First-principles data

| Crystal | Functional | Remark | εs |
|---|---|---|---|
| amorphous Sn57Ga32Zn11 oxide | DFT (r2SCAN) | a learned potential made the glass | 14.0 |
| amorphous Si86Sr14 oxide | DFT (r2SCAN) | a learned potential made the glass | 5.53 |
| amorphous zirconium tantalum barium oxide (Zr0.59Ta0.34Ba0.07O2.1) | DFT (r2SCAN) | a learned potential made the glass | 20.1 |
| amorphous Ti71Zr29 oxide | DFT (r2SCAN) | a learned potential made the glass | 27.1 |